Simulation summary

trigonal CsThCuAu₃ (space group P3m1, trigonal) was studied in r2SCAN, where its formation energy per atom equals -0.41 eV atom⁻¹. Within r2SCAN, monoclinic EuS₂ (space group P2₁/c, monoclinic) is found to have a formation energy per atom of -1.67 eV atom⁻¹. Within r2SCAN+rVV10, hexagonal CaNiN (calcium nickel nitride) (space group P6̄m2, hexagonal) is found to have a formation energy per atom of -0.60 eV atom⁻¹. tetragonal CaMgGa₃ (space group I4̄m2, tetragonal) was studied in r2SCAN, where its formation energy per atom equals -0.44 eV atom⁻¹. NaBaBi (space group P63/mmc) was studied in r2SCAN+rVV10, where its formation energy per atom equals -0.86 eV atom⁻¹. Within r2SCAN, monoclinic LiTaSiO₅ (space group Cc, monoclinic) is found to have a formation energy per atom of -2.99 eV atom⁻¹. tetragonal CaRuBH (space group P4/nmm, tetragonal) was studied in r2SCAN, where its formation energy per atom equals -0.51 eV atom⁻¹. Within r2SCAN, La2Au6Si3 (space group P-62m) is found to have a formation energy per atom of -0.64 eV atom⁻¹. Within PBEsol, cubic Ti₂NbIn (space group Fm3̄m, cubic) is found to have a formation energy per atom of -0.13 eV atom⁻¹. Within r2SCAN, orthorhombic BaCa₂Au₄Bi (space group Pmmm, orthorhombic) is found to have a formation energy per atom of -0.79 eV atom⁻¹. Within r2SCAN, orthorhombic LiAg₃O₂ (space group Ibam, orthorhombic) is found to have a formation energy per atom of -0.67 eV atom⁻¹. Within r2SCAN, orthorhombic CaMg₂Ag (space group Cmcm, orthorhombic) is found to have a formation energy per atom of -0.21 eV atom⁻¹.